Simulation summary

formula; space group; functional; Mn²⁺ emission energy (r2SCAN+U) [eV]
Sr2MgTeO6; C2/m; r2SCAN+U, scaled to measurement; 2.04